Formula  Symmetry  System  Functional  Remark  Result
monoclinic AlB6N7  C2, no. 5  neutral interstitial hydrogen atom, 56-atom cell, from the pure elements  mBEEF  doubtful: it includes the strain energy of another functional's geometry  energy of formation 4.50 eV
tetragonal FrLiHgSe2  I-4m2, no. 119  -  PET-MAD-S 1.6 (machine-learned potential)  -  volume 30.3 A^3/atom
tetragonal CoPd2Ni2  I4/mmm, no. 139  -  DFT-PBEsol  -  density of states within about 0.4 eV of the Fermi energy 1.319 states/eV per atom; spin polarization near the Fermi level -65.42 %; largest local magnetic moment (spin contribution) 1.941 μ_B
tetragonal InB3P4  P-4m2, no. 115  -  LDA+SOC  -  density of states within about 0.4 eV of the Fermi energy 0.121 states/eV per atom